DFT results

We ran r²SCAN+rVV10 on FrCrTe2 (space group R3m) and found that its hole mass (in the ab plane) is 0.64 m_e.